crystal	symmetry	theory	E_f [eV/atom]
CdSc₂S₄ thiospinel	-	r2SCAN	-1.8
NiZr₇Te₁₄ (nickel zirconium telluride)	#143	r2SCAN	-1.0
Mg₃Al₂As₄ (magnesium aluminum arsenide)	#111	r2SCAN	-0.5
KSr₂Ir₆Ge₂Si₂As₂	#139	r2SCAN	-0.7